clean (110) surface of tungsten, reaction HfI4 → HfI3* + I* at a full inhibitor layer of butanal (bound by butanal → C4H7O* + ½ H2; 4.0 per nm²), simulation cell cross-section 1.48 nm² by r²SCAN+rVV10 (remark: not checked against measurements; from a constrained structure, not a true saddle; the inhibitors move aside, over an unknown barrier) => apparent barrier (transition state vs. separated reactants) 1.21 eV, barrier height measured from the adsorbed state 1.61 eV, ΔETS = ETS(with inhibitor) − ETS(without inhibitor), best site on each surface 6.40 eV
amorphous MoO3 with 4.1 OH/nm² (model of the native oxide on Mo), reaction O-H* + Hf(NMe2)4 → O-Hf(NMe2)3* + HNMe2 (Hf(NMe2)4 = tetrakis(dimethylamido)hafnium) at a full inhibitor layer of acetic acid (bound by AcOH + OH* → C2H3O2* + H2O; 4.1 per nm²), less one molecule per cell,, simulation cell cross-section 1.46 nm² by HSE06-D3(BJ)//r²SCAN+rVV10 (remark: not checked against measurements; a structure isn't fully relaxed; from a constrained structure, not a true saddle; its electronic state is in doubt; one patch of a glass that a learned potential made; the reference layer relaxed to a lower form; the true top may be higher) => apparent barrier (transition state vs. separated reactants) -1.70 eV, barrier height measured from the adsorbed state 0.16 eV
clean (0001) surface of cobalt, reaction CoCp2 → C10H9Co* + H* (by C-H scission; CoCp2 = bis(cyclopentadienyl)cobalt), simulation cell cross-section 0.84 nm² by optB88-vdW//r²SCAN+rVV10 (remark: r2SCAN+rVV10 missed its lab check on barriers) => apparent barrier (transition state vs. separated reactants) -1.02 eV
non-crystalline Ta2O5 with 4.7 surface OH groups per square nanometer, reaction O-[C4H12NSi]* + Ru(EtCp)2 → O-Ru(EtCp)* + [C4H12NSi]EtCp (Ru(EtCp)2 = bis(ethylcyclopentadienyl)ruthenium) at a full inhibitor layer of bis(dimethylamino)dimethylsilane (bound by SiMe2(NMe2)2 + H* → SiC4H12N* + C2H7N; 3.1 per nm²), simulation cell cross-section 1.27 nm² by r²SCAN+rVV10 (remark: not checked against measurements; from a constrained structure, not a true saddle; one patch of a glass that a learned potential made; the slab has a lower form) => apparent barrier (transition state vs. separated reactants) 5.22 eV, barrier height measured from the adsorbed state 5.86 eV
clean (110) surface of molybdenum, reaction [C4H9S]* + MoO2(acac)2 → acac* + [C4H9S]MoO2(acac) (MoO2(acac)2 = bis(acetylacetonato)dioxomolybdenum) at a full inhibitor layer of butanethiol (bound by BuSH → C4H9S* + ½ H2; 5.9 per nm²), less one molecule per cell,, simulation cell cross-section 1.54 nm² by r²SCAN+rVV10 (remark: not checked against measurements; from a constrained structure, not a true saddle) => apparent barrier (transition state vs. separated reactants) 1.50 eV, barrier height measured from the adsorbed state 2.36 eV
non-crystalline SiO2 with 4.1 surface OH groups per square nanometer, reaction [C4H7O2]* + HfCp(NMe2)3 → NMe2* + [C4H7O2]Hf(C5H5)(NMe2)2 (HfCp(NMe2)3 = (cyclopentadienyl)tris(dimethylamido)hafnium) at a full inhibitor layer of butanoic acid (bound by nPrCOOH + OH* → C4H7O2* + H2O; 3.4 per nm²), less one molecule per cell,, simulation cell cross-section 1.45 nm² by HSE06-D3(BJ)//r²SCAN+rVV10 (remark: not checked against measurements; a higher saddle may lie on the way; an unconfirmed saddle; one patch of a glass that a learned potential made; the slab has a lower form) => apparent barrier (transition state vs. separated reactants) 0.61 eV, barrier height measured from the adsorbed state 1.82 eV
a-Si3N4 slab terminated by NH2 (4.3 nm⁻²) and NH (4.3 nm⁻²), reaction [CHO2]* + Hf(NMe2)4 → NMe2* + [CHO2]Hf(NMe2)3 (Hf(NMe2)4 = tetrakis(dimethylamido)hafnium) at a full inhibitor layer of HCOOH (bound by HCOOH + NH2* → CHO2* + NH3; 4.3 per nm²), simulation cell cross-section 1.16 nm² by rev-vdW-DF2//r²SCAN+rVV10 (remark: not checked against measurements; an unconfirmed saddle; its edge-sharing tetrahedra may be unusually reactive; one patch of a glass that a learned potential made; other bonds change too; the slab has a lower form) => apparent barrier (transition state vs. separated reactants) -0.06 eV, barrier height measured from the adsorbed state 0.80 eV
non-crystalline Al2O3 with 7.2 surface OH groups per square nanometer, reaction O-H* + BCl3 → O-BCl2* + HCl, simulation cell cross-section 1.11 nm² by ωB97M-V//r²SCAN+rVV10 (remark: r2SCAN+rVV10 missed its lab check on barriers; a lower path may exist; one patch of a glass that a learned potential made; other bonds change too; the saddle may be that of another motion; the slab has a lower form) => apparent barrier (transition state vs. separated reactants) -1.30 eV
non-crystalline HfO2 with 6.7 surface OH groups per square nanometer, reaction O-H* + HfCl4 → O-HfCl3* + HCl at a full inhibitor layer of bis(dimethylamino)dimethylsilane (bound by SiMe2(NMe2)2 + H* → SiC4H12N* + C2H7N; 1.7 per nm²), simulation cell cross-section 1.19 nm² by rev-vdW-DF2//r²SCAN+rVV10 (remark: not checked against measurements; one patch of a glass that a learned potential made) => apparent barrier (transition state vs. separated reactants) -0.35 eV, barrier height measured from the adsorbed state 1.44 eV, ΔETS = ETS(with inhibitor) − ETS(without inhibitor), best site on each surface 0.97 eV
bare TiN(100), reaction Mo(NtBu)2(NMe2)2 → Mo(NtBu)2(NMe2)* + NMe2* (Mo(NtBu)2(NMe2)2 = bis(tert-butylimido)bis(dimethylamido)molybdenum) at a full inhibitor layer of ethanol (bound by EtOH → C2H5O* + ½ H2; 6.7 per nm²), 1.78 nm² cell by optB88-vdW//r²SCAN+rVV10 (remark: not checked against measurements; from a constrained structure, not a true saddle) => apparent barrier (transition state vs. separated reactants) 3.31 eV, barrier height measured from the adsorbed state 4.17 eV, ΔETS = ETS(with inhibitor) − ETS(without inhibitor), best site on each surface 5.93 eV
hydroxylated m-ZrO2(-111) surface (4.5 bridging OH/nm²), reaction [C6H6N]* + Ru(tmm)(CO)3 → [C6H6N]Ru(tmm)(CO)2* + CO (Ru(tmm)(CO)3 = tricarbonyl(trimethylenemethane)ruthenium) at a full inhibitor layer of aniline (bound by aniline + OH* → C6H6N* + H2O; 2.3 per nm²), less one molecule per cell,, simulation cell cross-section 1.33 nm² by r²SCAN+rVV10 (remark: not checked against measurements; an unconfirmed saddle) => apparent barrier (transition state vs. separated reactants) 1.06 eV, barrier height measured from the adsorbed state 2.04 eV
clean (111) surface of copper, reaction [C4H9S]* + Si2Cl6 → Cl* + [C4H9S]Si(SiCl3)Cl2 at a full inhibitor layer of butanethiol (bound by BuSH → C4H9S* + ½ H2; 6.1 per nm²), simulation cell cross-section 1.48 nm² by r²SCAN+rVV10 (remark: not checked against measurements; a surface atom is drawn up, over an unknown barrier; an inhibitor lifts off the surface, over an unknown barrier; from a constrained structure, not a true saddle) => apparent barrier (transition state vs. separated reactants) 3.01 eV, barrier height measured from the adsorbed state 3.32 eV